Computed values

Task: estimate the r2SCAN result for interstitial Al (Al(i)) in 2H-aluminium nitride (charge state 0, Cs symmetry).
Answer: minimum Al-N bond distance at the defect in the 72-site cell with one k-point 1.853 Å and total magnetic moment (spin contribution) 1 μB